{"compound": "ordered Si0.5Sn0.5", "space_group": "F-43m", "method": "r2SCAN meta-GGA", "remark": "doubtful: it includes the strain energy of another functional's geometry", "E − E(Cm) [meV per atom]": 10.95}
{"compound": "zinc blende Si0.5Ge0.5", "space_group": "F-43m", "method": "DFT (PBE)", "remark": "doubtful: it includes the strain energy of another functional's geometry", "E − E(Cm) [meV per atom]": 8.56}
{"compound": "ordered Mg0.5Zn0.5O", "space_group": "R-3m", "method": "vdW-DF-cx", "E − E(Cm) [meV per atom]": -68.94}
{"compound": "CuAu-ordered Ga0.5Al0.5N", "method": "PET-MAD-S 1.6 (machine-learned potential)", "E − E(Cm) [meV per atom]": 4.37}